When MgZnGa in C2/m, No. 12 is calculated with r²SCAN, the ρ$_{calc}$ is 5.05 g/cc, the formation energy ΔE$_{cp}$ relative to the most competing phases is 37 meV per atom, the crystal binding energy relative to isolated atoms is 2.13 eV/atom and the electronic density of states at the Fermi level N(E$_F$) is 0.27 per eV per atom.